Calculations on the Al PKA in Al1 F3 (α-AlF3 structure, bonded to 6 F, 176-atom supercell at 0 K, recoil about 3° from [10-10] and 40° from the nearest bond direction, passing 1.1 Å from the F atom 1.4 Å ahead, single trajectory at a 81 eV recoil) with r²SCAN molecular dynamics yield a PKA kinetic energy at t = 408.01 fs of 0.09 eV and a PKA kinetic energy at t = 610.06 fs of 0.18 eV.

With harmonic transition-state theory on r²SCAN+rVV10//rev-vdW-DF2, we obtain for the reaction Ti(CH3CH(CH3)O)4* → Ti(CH3CH(CH3)O)3(CH3C(CH3)O)* + H* on Si-terminated C54-TiSi2(111) precovered with 13.2 H per nm² (cell cross-section 1.82 nm^2) (remark: the same calculation in rev-vdW-DF2 missed its lab check on clean surfaces' barriers; the surface itself rearranges; the layer has a lower arrangement that the search missed; the layer rearranges into a higher form than its reference, and a lower one may exist; the search may have missed a lower arrangement of the layer; may include a further rebuilding of the surface; may be too fast, as any rise to the separated fragments isn't counted) a log10(kf/s⁻¹) at 200 °C of -4.1, a log10(kf/s⁻¹) at 300 °C of -1.0 and a log10(kf/s⁻¹) at 400 °C of 1.2.

Calculations on a Ga atom (bonded to 4 O; 3.30 Å from the defect) at interstitial H (charge -1; as H on metal; nearest metals Ga at 1.7 Å, In at 2.1 Å, In at 2.1 Å, In at 2.9 Å and Ga at 3.2 Å) in amorphous indium gallium zinc oxide with an atomic ratio of In:Ga:Zn = 3:2:1 with r²SCAN (remark: such values missed their lab check; a learned potential made the glass; usually not the lowest form at this charge) yield a ⁷¹Ga quadrupole coupling constant (C_Q) of 18.0 MHz and an electric field gradient asymmetry parameter of 0.24.

Calculations on the etch step (*Si)GeH3 + H(g) → *Si• + GeH4(g) (H• breaking the last Ge-Si back bond, from the Ge side; once the site has reacted with 2 H2) on H-terminated Si0.5Ge0.5(100)-(2×1) with one H per dimer atom (site Ge initially bonded to H (1.53 Å), H (1.53 Å), H (1.54 Å) and Si (2.40 Å), breaking the 2.40 Å bond, 1.22 nm² cell) with r²SCAN+rVV10 (remark: not checked against measurements; may include the relief of strain in an etched pit; one random arrangement of the alloy) yield an E(separated products) − E(separated reactants) of -1.35 eV, a ΔE_rxn from isolated reactants to adsorbed products (before desorption) of -1.60 eV and an energy required to desorb the volatile reaction product of 0.25 eV.

With binary-encounter-Bethe (BEB) theory on Hartree-Fock orbitals with an ωB97M-V threshold, we obtain for gaseous Co(CO)2(NO)(PH3) (name: dicarbonyl(nitrosyl)(phosphine)cobalt) (remark: not checked against measurements; its ionization threshold is unsure; spin-contaminated) an electron-impact ionisation rate coefficient for Maxwellian electrons at kT = 2 eV of 5.3e-16 m³/s, an electron-impact ionisation rate coefficient for Maxwellian electrons at kT = 3 eV of 3e-15 m³/s, an electron-impact ionisation rate coefficient for Maxwellian electrons at kT = 5 eV of 1.6e-14 m³/s and an electron-impact ionisation rate coefficient for Maxwellian electrons at kT = 10 eV of 8.3e-14 m³/s.

Calculations on oxygen vacancy near the a-HfO2/a-Al2O3 interface (interface 1, depth 1.9 Å into a-Al2O3, 3 aluminum neighbors) with TASK (remark: one site in one model; a metastable level in HSE06; the same calculation in HSE06 missed its lab check) yield an ε(+1/0) − E_VBM, a-HfO2 of 3.27 eV.

With harmonic transition-state theory on RPBE//rev-vdW-DF2, we obtain for the splitting of Al(CH3)3* into Al(CH3)2* and CH3* on the aluminum-terminated (110) face of Al3Ti already carrying 8.6 adsorbed bromine atoms per square nanometer (cell cross-section 1.4 nm^2) (remark: the surface itself rearranges; the layer rearranges into a lower form than its reference; an adsorbed state may be short-lived; it may split as it lands; the layer has a lower arrangement that the search missed; counts from the reactant's rearranged layer; the top may be too high, as its layer is in a higher form than the reactant's; may include a further rebuilding of the surface; the reactant is unbound in this method, so this means little) a log10(kf/s⁻¹) at 200 °C of -2.5, a log10(kf/s⁻¹) at 300 °C of -0.3 and a log10(kf/s⁻¹) at 400 °C of 1.3.

With r²SCAN, we obtain for Na interstitial at the Lomer dislocation in C (Fd-3m) (Burgers vector 1/2⟨110⟩, line along ⟨110⟩, glide plane (001), core structure: 5/7 ring, one defect per 10.1 Å of line) (remark: this method missed its lab check in Si; the crystal between the cell's cores is strongly sheared) a binding energy to the dislocation (positive = attractive) for a mid-gap Fermi level, charge state 0 at the core and +1 in the bulk of 10.11 eV, a binding energy to the dislocation in charge state +1 (positive = attractive) of 9.44 eV, a binding energy to the dislocation in charge state 0 (positive = attractive) of 11.11 eV and a binding energy to the dislocation in charge state -1 (positive = attractive) of 12.53 eV.

Calculations on a pair made of chlorine on the carbon site and vanadium on the silicon site in 4H-SiC (4H polytype, charge +2, spin 1, on the quasi-cubic site of C and the quasi-cubic site of Si, about C3v symmetry, nucleus: Si with 4 C at 1.89 to 1.96 Å, 4.37 Å from the atom with the most spin) with PBEsol on HSE06 geometries yield a Voronoi atomic spin population ρ of -0.001 electrons.

With transition-state theory on rev-vdW-DF2 on r²SCAN+rVV10 geometries, we obtain for one Br atom on free-standing graphene with a divacancy rebuilt as three pentagons and three heptagons (remark: not checked against measurements; bonds of the sheet break open; the atom probably desorbs more easily than it passes; rough, by a factor of ten or more; no tunnelling) a lg(k_cross/s⁻¹) for the barrier through the sheet (from the landing site, 25 °C) of -133.0 and a lg(k_cross/s⁻¹) for the barrier through the sheet (from the landing site, 400 °C) of -52.6.

With transition-state theory on r²SCAN+rVV10 with PBEsol's prefactor, we obtain for a single bismuth adatom at the B-type step edge, with its triangular microfacet, on palladium (111) (remark: this method missed its lab check on barriers; the program warned about an electronic state; the slab's magnetism may be an artefact) a hopping rate per path for step descent at 25 °C of 0.0013 s⁻¹, a hopping rate per path for step descent at 100 °C of 1.3 s⁻¹, a hopping rate per path for step descent at 250 °C of 3800 s⁻¹ and a hopping rate per path for step descent at 400 °C of 310000 s⁻¹.

With LDA, we obtain for HfO2 (polar orthorhombic Pca2₁) doped with Gd on 6.25% of the cation sublattice and charge-balanced by vacancies on 1.56% of O sites (uniform cation-plane-crossing switching path through Pbcm (oxygen crosses), (111) film, ε_biax = -1%, one quasirandom Hf30Gd2O63 cell) (remark: the same calculation in r2SCAN+rVV10 missed its lab check; real films switch at far lower fields) an ideal coercive field from the steepest point of the switching energy profile, forward of 18.6 MV/cm and an intrinsic coercive field from the maximum slope of the switching path, backward of 18.2 MV/cm.

Calculations on an In atom (bonded to 5 O; 3.76 Å from the defect) at an O vacancy with one H 3.0 Å away (charge -1; as H on metal; the missing O was bonded to 1 In and 3 Zn; the metals nearest to the vacant site are Zn at 1.4 Å, Zn at 1.5 Å, In at 2.1 Å, Zn at 2.5 Å and Zn at 3.2 Å) in amorphous indium zinc oxide with an atomic In:Zn ratio of 1:3 with r²SCAN (remark: such values missed their lab check, which had only other elements; a learned potential made the glass; it may ionize in a larger cell; metals trap two of the electrons, and in HSE06 such forms are almost never as stable as charge +1; the sign means little, as η is near 1) yield a ¹¹⁵In C_Q of 134 MHz and an electric field gradient asymmetry parameter of 0.97.

Calculations on a pair made of scandium on the hafnium site and an oxygen vacancy in Hf1 O4 Zr1 (Pc) (O site, 2 Hf + 2 Zr neighbours at a mean 2.19 Å, net moment 0 μB at charge -1 and 1 μB at charge -2) with HISS (remark: the pair isn't bound at some charges; from an extrapolated curve; such values missed their lab check) yield a lattice relaxation energy in charge state -2, starting from the relaxed structure of charge state -1 of 0.78 eV and a SHR in charge state -2, from the geometry of charge state -1 of 18.

With HSE06, we obtain for a pair made of boron on the gallium site and iron on the gallium site in hexagonal GaN (lowest-energy configuration for each charge state) (remark: not checked against measurements) a charge-state transition level (0/-) referenced to the VBM of 2.58 eV, a pressure derivative of the (0/-1) level position above the valence-band maximum of 12 meV/GPa and a ∂(E_CBM − ε(0/-1))/∂P of 26 meV/GPa.

With r²SCAN, we obtain for Ir1 O2 (P4_2/mnm) (rutile-type structure, shear on (110) along [001], other stresses relaxed) an E_strain at shear strain γ = 1.4% of 0.8 meV per atom, an E_strain at shear strain γ = 3.5% of 4.8 meV per atom, an E_strain at shear strain γ = 7% of 19.0 meV per atom, an E_strain at shear strain γ = 10.5% of 42.5 meV per atom, an E_strain at shear strain γ = 14% of 75.1 meV per atom and an E_strain at shear strain γ = 17.5% of 116.4 meV per atom.

Calculations on Al(CH3)3Cl(ads) → Al(CH3)2Cl(ads) + CH3(ads) on NiAl(100) with Al termination with optB88-vdW//rev-vdW-DF2 (remark: the same calculation in rev-vdW-DF2 missed its lab check; a bond is so stretched that an adsorbate may be little more than its pieces) yield an energy barrier for the surface reaction from the adsorbed initial state of 0.11 eV.

Calculations on an interstitial Y atom in hydrogenated amorphous silicon containing 10 at.% hydrogen (total charge +1, EF halfway between the band edges, sample mean over cells with the metal at each cell's lowest-energy site) with r²SCAN (remark: not checked against measurements; a learned potential made the glass; the glass settled further in some cells) yield an E_sol vs. bulk Y of -1.32 eV and a solution energy relative to an isolated Y atom of -5.44 eV.

Calculations on a free-standing [010] nanowire (d = 0.57 nm) of Ni2 Si1 (Pnma) (9-atom Ni6Si3 repeat unit) with r²SCAN (remark: magnetic here, unlike the bulk, perhaps spuriously; functionals differ widely on its moments; another spin state competes) yield a N(EF) of 0.494 states/(eV atom).

Calculations on an O atom (bonded to 2 Ga and 1 Zn at 1.87 to 2.01 Å) in amorphous gallium zinc oxide with an atomic Ga:Zn ratio of 1:1 (pristine, quenched model 8) with HSE06 on r²SCAN geometries (remark: such values missed their lab check; a learned potential made the glass) yield a nuclear quadrupole coupling constant C_Q of ¹⁷O of -3.15 MHz.

Calculations on Pd2Al3 (P-3m1) (D513 structure, in shear on (11-20) along [0001], other stresses relaxed) with r²SCAN (remark: the indices depend on the axes' setting, which may be turned 180° about c from the usual one) yield a d(Al–Al) (most elongated Al–Al bond, shear strain γ = 0%) of 2.860 Å, a d(Al–Al) (most elongated Al–Al bond, shear strain γ = 1.4%) of 2.884 Å, a d(Al–Al) (most elongated Al–Al bond, shear strain γ = 3.5%) of 2.921 Å, a d(Al–Al) (most elongated Al–Al bond, shear strain γ = 7%) of 2.991 Å, a d(Al–Al) (most elongated Al–Al bond, shear strain γ = 10.5%) of 3.072 Å and a d(Al–Al) (most elongated Al–Al bond, shear strain γ = 14%) of 3.167 Å.

Calculations on amorphous indium zinc oxide with an atomic In:Zn ratio of 1:5 (defectless) with r²SCAN with semicore states (remark: such values missed their lab check; a learned potential made the glass) yield a mean size of the quadrupole coupling C_Q of ⁶⁷Zn, highest of 6 quenched samples of 21.7 MHz and a 1σ scatter of the mean absolute C_Q = e²qQ/h of ⁶⁷Zn over 6 quenched samples of 0.8 MHz.

Calculations on a surface O atom (bonded to H and Si, and to Al of the adsorbate; donating an H bond to N; 0.1 Å below the adsorbate-free surface's top heavy atom) beside intact adsorbed AlEt3 on β-Si3N4(0001) surface with 6.0 OH and 6.0 NH groups per nm² (coverage 0.67 × 10¹⁴ cm⁻²) with r²SCAN on r²SCAN+rVV10 geometries (remark: the surface is metastable, as it has a lower form) yield a Bader atomic charge q(O) in the electronic ground state of -1.56 e and a Bader atomic charge q(O) in the core-hole final state, hole charge counted of -0.94 e.

With r²SCAN, we obtain for C_P substitutional defect at a 90° Shockley partial with P core in In1 P1 (F-43m) (Burgers vector 1/6⟨112⟩, line along ⟨110⟩, glide plane (111), core structure: glide set, with the double-period reconstruction, one defect per 16.7 Å of line) (remark: this method missed its lab check in Si; includes the potential of a charged line, which depends on the cell) a binding energy to the dislocation in charge state -1 (positive = attractive) of 0.58 eV.

Calculations on the band of the bend of OH bonded to Si (mixed with the Si-O stretch of OH bonded to Si; motion of the slab's own bonds; the higher in wavenumber of 2 such; 3 modes per cell) at the reacting site before the step O-SiMe3* + Si2Cl6 → O-Si(SiCl3)Cl2* + SiMe3Cl (earlier: SiMe3(NMe2) binds at O-H and loses NMe2 as HNMe2; SiCl3 = trichlorosilyl) on α-cristobalite SiO2(101) surface with 4.9 single silanol groups per nm² (supercell cross-section 1.6 nm²) with rev-vdW-DF2 (remark: not checked against measurements) yield an IIR per cell (E ⊥ surface) of 26 km/mol.

With HISS, we obtain for interstitial hydrogen near the GeO2/Ge(001) heterointerface (1.9 Å into a-GeO2 from interface 2, 1 O neighbours at q = +1, 1 Ge neighbours at q = -1, EF = E_VBM(Ge), vs. H2 molecules) (remark: one site in one model; not checked against measurements) a defect formation energy E_f for q = +1 of -0.37 eV.

With HSE06 ΔSCF, we obtain for a Hf atom (bonded to 4 O at 2.07 to 2.12 Å and 3 N at 2.42 to 2.61 Å; 2.6 Å from the defect's centre; 0.8 Å into the amorphous HfO2 from the interface at the N face (000-1) of GaN) at an N dangling bond (backed by three Ga) (charge -1; 0.9 Å into the GaN from the interface at the N face (000-1) of GaN) in a stack of HfO2/GaN(0001) (remark: atoms' shifts narrowly missed their lab check; one small model of the interface; the frozen core made Hf's shifts 21% too large in test molecules) a Hf 4f binding energy shift relative to the average inside the defect-free amorphous HfO2 of -0.01 eV.

Calculations on the aqueous reaction of HF with Si(OH)3–NH2 (a molecular model of silicon nitride) to cleave the Si–N linkage (associative pathway, 2 additional explicit waters, etchant concentration 1 mol/L) with ωB97M-V/SMD//B3LYP-D4 (remark: this method missed its lab check) yield an electronic energy ΔE of the prereaction complex referenced to the free reactants of -63.9 kJ mol⁻¹, an electronic energy of the first transition state (Si-F bond formation) relative to the separated reactants of -53.1 kJ mol⁻¹, a relative electronic energy of the adduct intermediate (separated reactants set to zero) of -119.4 kJ mol⁻¹, an electronic energy of TS2 (Si-N bond cleavage) relative to the separated reactants of -91.6 kJ mol⁻¹ and a ΔE_elec of the product complex vs. separated reactants of -109.3 kJ mol⁻¹.

Calculations on an O atom (neighbours Ga at 1.84 Å (which has 4 O), Ga at 1.86 Å (4 O), Ga at 1.87 Å (3 O); 2.72 Å from the defect) at interstitial H (charge -1; as H on metal; nearest metals Ga at 1.5 Å, Ga at 2.6 Å, Ga at 2.6 Å, Ga at 2.7 Å and Ga at 3.4 Å) in amorphous Ga2O3 with r²SCAN ΔSCF (remark: not checked against measurements; a learned potential made the glass; usually not the lowest form at this charge; without the cell's charged background, about 0.2 eV higher per unit of positive charge) yield a ΔEB(O 1s) with respect to the pristine-film O average of 0.08 eV.

With PBE0-D3(BJ)/SMD//B3LYP-D4 with 12 explicit outer waters, we obtain for the aqueous equilibrium [Ba(C2O4)(H2O)8] ⇌ [Ba(C2O4)(OH)(H2O)6]⁻ + H2O + H⁺ (ligand, in any protonation state: oxalate) (remark: the same calculation in ωB97M-V/SMD missed its lab check; the method's mean absolute error on like measurements is 2.2 log units) an acidity constant pK_a at 25 °C of 12.8.

Calculations on a zinc interstitial in Al1 Ga1 Sb2 (P-4m2) (ordered alloy) with DD-RSH-CAM yield a shortest Zn–Ga bond length, q = +1 of 2.75 Å and a shortest Zn–Al bond length, q = 0 of 2.70 Å.

With r²SCAN+rVV10 on rev-vdW-DF2 geometries, we obtain for an ordered monolayer of the thiol C12H23F3S (R-SH → RS* + ½ H2, R = 12,12,12-trifluorododecyl) on bare Pt(111) (4.28 molecules per nm², 2 per cell) (remark: not checked against measurements) a grafting energy per molecule from the vapour onto the ungrafted surface (favourable when negative) of -2.73 eV and a substrate work function before coating of 5.84 eV.